Calculated properties

Li<sub>10</sub>Co<sub>2</sub>O<sub>7</sub> (space group I-4m2); r2SCAN; ΔE<sub>f</sub> -1.8 eV per atom